DFT results

RuNi2Ga3 (P4/mmm)
functional: MACE-MPA-0 (machine-learned potential)
volume: 13.0 Å³ per atom

SnAg₃NaSe₄ (P-43m)
functional: PBEsol
volume: 28.6 Å³ per atom

Mg2CuGaSe4 (I-42m)
functional: LDA
volume: 22.9 Å³ per atom

Cs₃F₂Br (P-3m1)
functional: PBEsol
volume: 31.8 Å³ per atom